First-principles data

When the (100) surface of Ba2MnB2O6 (C2/m) (12.5 Å film) is calculated with HSE06 hybrid DFT (remark: not the ground state), the electron affinity is 0.69 eV.
We ran DFT-LDA on a 2D form of monoclinic Hf<sub>5</sub>S<sub>8</sub>Se<sub>2</sub> (#12) (2 ML) and found that its electron affinity is 5.39 eV.
We ran r²SCAN+rVV10 on tetragonal Sn<sub>5</sub>SSe<sub>4</sub>(110) (#139) (11.8 Å slab) and found that its electron affinity is 3.51 eV.
When orthorhombic Hg<sub>2</sub>ZnS<sub>3</sub>(100) (#36) (18.1 Å slab) is calculated with HISS, the electron affinity is 4.52 eV.